First-principles data

At the r2SCAN+rVV10 level, Sr2CN2F2 (No. 64) shows a ΔHf of -2.4 eV atom⁻¹.